DFT results

We ran r²SCAN on Nb$_{2}$SrO$_{4}$ (No. 57) (spin polarization neglected) and found that its D$_{calc}$ is 5.95 g/cc and its atomization energy per atom is 6.59 eV atom⁻¹.
We ran r²SCAN on Al$_{2}$Ag$_{3}$Cu$_{2}$Ni (No. 129) and found that its D$_{calc}$ is 8.33 g/cc, its energy relative to competing phases is 28 meV atom⁻¹, its atomization energy per atom is 3.76 eV atom⁻¹ and its total density of states (TDOS) at E$_{F}$ is 0.29 per eV per atom.